Calculations on BaSrLaTaO6 [Cm] with WC yield a conduction-band effective mass of 0.85 m₀.
With DFT (PBEsol), we obtain for a tungsten substitutional on vanadium (site 1 of 2) in V₂NbTa₂N₅ [P3m1] (1 of 8 replaced) a density of states within about 0.4 eV of the Fermi energy of 0.120 states/eV per atom.
Calculations on the PdPtZrMg(1 1 0) surface [F-43m] (13.7 Å thick) with rMS-RPBEl (remark: doubtful: it includes the strain energy of another functional's geometry) yield a surface energy γ of 1.4 J m-2.
With r2SCAN+D3(BJ), we obtain for a neutral native nitrogen interstitial in H₂HgNCl [Pmma] (relative to the pure elements, supercell of 40 atoms) (remark: doubtful: it includes the strain energy of another functional's geometry) a formation energy E_f of 2.4 eV.
With DFT (r2SCAN), we obtain for the ScSr₂O₃F(1 0 0) surface [P4/nmm] (6.0 Å thick) an electron affinity of 1.1 eV.
Calculations on a neutral zinc-on-aluminum antisite in AlZnLa [C2/m] (relative to the pure elements, supercell of 24 atoms) with DFT (r2SCAN) yield a formation energy E_f of 0.2 eV.
Calculations on an iridium substitutional on platinum in Al₃PtY₄ [Pmm2] (1 of 4 replaced) with r2SCAN+SOC yield a substitutional energy of 0.8 eV.
With DFT (r2SCAN), we obtain for Zn₃Ru₆VNb₂ [Immm] an average volume per atom of 14 A^3/atom.
With PBEsol+DMFT, we obtain for a sodium substitutional on potassium in CrLiK₂F₆ [Fm-3m] (1 of 8 replaced) a max. long-lived d moment (PM state) of 2.929 μB and a largest instantaneous d-electron local moment of 3.013 μB.
With DFT (PBEsol), we obtain for the Zr₃ScY₂N₆(0 1 0) surface [C2/m] (14.7 Å thick) a surface energy γ of 2.6 J m-2.
With HSEsol, we obtain for a copper substitutional on silver in phi-In₂Ag (1 of 8 replaced) a density of states within about 0.4 eV of the Fermi energy of 0.320 states/eV per atom.
Calculations on SnTi₂O₆ [P-31m] with evGW0@r2SCAN yield a calculated largest eigenvalue gap in the neighborhood of the Fermi level of 3.810 eV and a calculated HOMO-LUMO energy gap ΔEHL of 3.810 eV.
With r2SCAN+SOC, we obtain for a tin substitutional on arsenic (next to 3 Ga and 1 In) in Ga₃InN₂As₂ [Pm] (1 of 8 replaced) (remark: doubtful: it includes the strain energy of another functional's geometry) a substitutional energy of 2.1 eV.
Calculations on the PtCo₄Ir₃(1 1 0) surface [P4mm] (7.5 Å thick) with DFT (PBEsol) yield a total magnetic moment per atom of 0.8 μB per atom.
With MACE-MPA-0 (machine-learned potential), we obtain for Cu₇Au₆ [R-3m] a formation enthalpy of 0.0 eV atom⁻¹.
With PET-MAD-S 1.6 (machine-learned potential), we obtain for the MoWGe₂Si₂(0 1 0) surface [Amm2] (6.9 Å thick) a surface energy γ of 1.9 J m-2.
Calculations on a selenium substitutional on tellurium (site 1 of 6) in Zn₂HgTe₃ [Cm] (1 of 18 replaced) with BEEF-vdW yield a calculated largest eigenvalue gap in the neighborhood of the Fermi level of 0.451 eV and a calculated HOMO-LUMO energy gap ΔEHL of 0.451 eV.
With PBEsol+SOC, we obtain for the half-Heusler PbAuHo(1 1 0) surface (4.8 Å thick) a vacuum work function of 3.6 eV.
Calculations on Cr₆ZrGe₆ [P6/mmm] with DFT (PBEsol) (remark: without LO-TO splitting) yield a highest-frequency Γ mode without LO–TO splitting of 345 cm⁻¹.
With optB88-vdW, we obtain for a sodium substitutional on bismuth in Bi₂Si₃O₉ [P6₃/m] (1 of 4 replaced) a calculated largest eigenvalue gap in the neighborhood of the Fermi level of 2.503 eV and a calculated HOMO-LUMO energy gap ΔEHL of 1.020 eV.
With r2SCAN+D3(BJ), we obtain for a nitrogen substitutional on sulfur in Sn₂ZrSSe₅ [Cm] (x_N = 25%) a unit-cell parameter a of 13.80 angstrom, a cell length b of 3.769 angstrom, a lattice constant c of 9.087 angstrom, an average distance from the dopant site to its 3 nearest neighbors of 2.098 angstrom and a volume change per atom of -2.071 %.
Calculations on the Sn₂PbK₂Se₄(0 1 0) surface [C2/m] (8.3 Å thick) with hybrid DFT (HSE06) yield an electron affinity of 2.3 eV.
Calculations on Ba2ZnAsSb [P21/m] with DFT (PBEsol) (remark: doubtful: the gap is so narrow that the bands may be inverted) yield a hole effective mass (harmonic mean over directions) of 0.168 m₀.
With DFT (LDA), we obtain for the (100) surface of BaPd2GaSb [P4/nmm] (9.3 Å film) a density of states within about 0.2 eV of the Fermi energy of 0.599 states/eV per atom.